Simulation summary

TASK gives an O-vacancy–2H complex near the interface of an Al2O3 overlayer on Al0.25Ga0.75N(0001) (0.8 Å into the amorphous Al2O3 from interface 1, the Ga face, (0001), of Al0.25Ga0.75N against Al2O3) (remark: one site in one model; the same calculation in HSE06 missed its lab check) a transition level above valence band of Al0.25Ga0.75N (+2/0) of 2.00 eV.